{"compound": "cubic Co5NiSe8", "space_group": "F-43m", "system": "on the lattice of Co5NiS8", "method": "hybrid DFT (HSE06)", "calculated band gap [eV]": 0.00}
{"compound": "tetragonal Al6MgSc", "space_group": "P4/mmm", "system": "-0.5% biaxial strain in the (001) plane", "method": "hybrid DFT (HSE06)", "calculated band gap [eV]": 0.00}
{"compound": "tetragonal AgV7", "space_group": "I4/mmm", "method": "MACE-MPA-0 (machine-learned potential)", "cell volume per atom [Å³ per atom]": 13.9}
{"compound": "tetragonal FeGe3Ir4Sr2", "space_group": "P-4m2", "system": "on the lattice of Ca2FeIr4Ge3", "method": "DFT (r2SCAN)", "magnetic moment per atom [μ_B/atom]": 0.36}
{"compound": "cubic Cr2Ir", "space_group": "Fd-3m", "system": "+1% biaxial strain in the (001) plane", "method": "DFT (r2SCAN)", "N(E) within ~0.2 eV of EF [states/eV per atom]": 0.692, "strain energy per atom [meV per atom]": 3.668, "mean biaxial stress (tension positive) [GPa]": 4.824}
{"compound": "rhombohedral C5Ti3WZr", "space_group": "R3m", "method": "DFT (PBEsol)", "ΔEf [eV atom⁻¹]": -0.73}
{"compound": "tetragonal Ni6SiV", "space_group": "P4/mmm", "system": "+1.6% uniaxial strain along [100]", "method": "MACE-MPA-0 (machine-learned potential)", "strain energy per atom [meV per atom]": 1.899, "axial stress under uniaxial loading (tensile positive) [GPa]": 3.471}
{"compound": "tetragonal Al3Cu2", "space_group": "I4/mmm", "method": "HLE17", "calculated band gap [eV]": 0.00}
{"compound": "trigonal Cd3Mg3S4Se2", "space_group": "P3m1", "system": "on the lattice of Mg3Zn3S4Se2", "method": "DFT (r2SCAN)", "C33 [GPa]": 121.0, "C44 [GPa]": 7.94, "Hill-averaged Poisson ratio": 0.455, "vL (polycrystal) [km s⁻¹]": 4.940, "shear sound speed (polycrystalline) [km s⁻¹]": 1.422, "θD from the mean sound velocity [K]": 171.9}
{"compound": "tetragonal HgPbS2", "space_group": "P4/mmm", "method": "r2SCAN+SOC", "cell volume per atom [Å³ per atom]": 23.6}
{"compound": "CS2", "space_group": "Cmce", "system": "at 1 GPa", "method": "HSE06+D3", "calculated direct gap Eg,dir [eV]": 3.856, "harmonic mean of the directional hole effective masses [mₑ]": 1.133}
{"compound": "cubic Co4CuTa", "space_group": "F-43m", "system": "+1.5% biaxial strain in the (001) plane", "method": "DFT (PBEsol)", "volumetric mass density [g cm⁻³]": 11.38, "average nearest-neighbor distance [Å]": 2.418, "minimum first-shell distance around Ta [Å]": 2.680, "longest center-to-vertex distance in the Ta coordination polyhedron [Å]": 2.834, "(001) out-of-plane strain [%]": -1.451}
{"compound": "trigonal F6MgPt", "space_group": "P-31c", "method": "SevenNet-0 (machine-learned potential)", "cell volume per atom [Å³ per atom]": 12.8}
{"compound": "tetragonal FeNi9Ti2", "space_group": "P4/mmm", "method": "hybrid DFT (HSE06)", "cell volume per atom [Å³ per atom]": 11.3}
{"compound": "hexagonal Au3Ga2Sr", "space_group": "P6/mmm", "method": "PET-OMat-S (machine-learned potential)", "C44 [GPa]": 22.23, "Hill-averaged Poisson ratio": 0.359, "vL (polycrystal) [km s⁻¹]": 3.078, "shear sound speed (polycrystalline) [km s⁻¹]": 1.443, "θD from the mean sound velocity [K]": 174.8}
{"compound": "trigonal AsGa4P2Sb", "space_group": "P3m1", "system": "+1.5% biaxial strain in the (0001) plane", "method": "DFT (r2SCAN)", "strain energy per atom [meV per atom]": 5.008, "mean biaxial stress (tension positive) [GPa]": 2.394}
{"compound": "tetragonal AgPt3Zn2", "space_group": "P4/mmm", "method": "GAM", "N(E) within ~0.2 eV of EF [states/eV per atom]": 0.287}
{"compound": "triclinic GeHg3O4", "space_group": "P1", "method": "SevenNet-0 (machine-learned potential)", "ΔEf [eV atom⁻¹]": -0.79}
{"compound": "Ta2CrTe6", "space_group": "C2/m", "method": "optB86b-vdW", "magnetic moment per atom [μ_B/atom]": 0.31}
{"compound": "trigonal IInSe", "space_group": "P3m1", "method": "HSE06+D3", "calculated direct gap Eg,dir [eV]": 2.556}
{"compound": "monoclinic CoNiPd2Si4", "space_group": "Pm", "method": "MACE-MPA-0 (machine-learned potential)", "ΔEf [eV atom⁻¹]": -0.51}
{"compound": "monoclinic Ge2O4Pt", "space_group": "P21/c", "method": "DFT-LDA", "ΔEf [eV atom⁻¹]": -1.27}
{"compound": "tetragonal AuNb8", "space_group": "I4/mmm", "method": "HSE12s", "cell volume per atom [Å³ per atom]": 17.7}
{"compound": "hexagonal In2Pt3", "space_group": "P63/mmc", "system": "-1% uniaxial strain along [1-100]", "method": "PET-OMat-S (machine-learned potential)", "strain energy per atom [meV per atom]": 1.077, "axial stress under uniaxial loading (tensile positive) [GPa]": -1.779}
{"compound": "tetragonal Au2Ga7Sc", "space_group": "I4/mmm", "method": "DFT (r2SCAN)", "cell volume per atom [Å³ per atom]": 18.2}
{"compound": "monoclinic O8S2Sn", "space_group": "C2/m", "method": "r2SCAN+rVV10", "avg. NN distance at the Sn site (6 neighbors) [Å]": 2.076}
{"compound": "Ta2MoOs", "space_group": "Fm-3m", "method": "BEEF-vdW", "cell volume per atom [Å³ per atom]": 16.5}
{"compound": "Ba2RuZnO6", "space_group": "Fm-3m", "method": "hybrid DFT (HSE06)", "remark": "not the ground state", "ΔEf [eV atom⁻¹]": -1.83}
{"compound": "trigonal MgS6Zn5", "space_group": "P3m1", "method": "PBE0@PBE", "calculated direct gap Eg,dir [eV]": 4.221}
{"compound": "cubic Na2Se", "space_group": "Pn-3m", "method": "TM", "remark": "doubtful", "harmonic mean of the directional hole effective masses [mₑ]": 1.100}
{"compound": "triclinic C7H9NO2S", "space_group": "P1", "system": "-0.75% biaxial strain in the (100) plane", "method": "HSE06+D3(BJ)", "calculated band gap [eV]": 5.11}
{"compound": "tetragonal Ag2Ge2U", "space_group": "I4/mmm", "method": "DFT (PBEsol)", "ΔEf [eV atom⁻¹]": 0.00}